DFT results

[SevenNet-l3i5 (machine-learned potential)] Ta3Ni2Al4 in C222: volume per atom = 16 Å³ per atom